clean GaN(11-20) surface, neutral Be atom on Ga's site, cell cross-section 1.14 nm² parallel to the surface / HSE06-D3(BJ)//r2SCAN+rVV10 (remark: r2SCAN+rVV10 missed its lab check; its electronic state is in doubt; may include the trapping of the dopant's carrier) / E_seg from atomic layer 5 to the outermost atomic layer (negative if favourable): -1.64 eV / segregation energy from the fifth to the second atomic layer (negative if favorable): -0.89 eV / segregation energy from the fifth to the third atomic layer (negative if favorable): -0.15 eV / E_seg, L5 → L4 (negative if favorable): -0.05 eV
clean GaN(11-20) surface, neutral P atom on N's site, cell cross-section 1.14 nm² parallel to the surface / RPBE//r2SCAN+rVV10 (remark: r2SCAN+rVV10 missed its lab check) / E_seg from atomic layer 5 to the outermost atomic layer (negative if favourable): -2.56 eV / segregation energy from the fifth to the second atomic layer (negative if favorable): -0.39 eV / segregation energy from the fifth to the third atomic layer (negative if favorable): -0.25 eV / E_seg, L5 → L4 (negative if favorable): -0.05 eV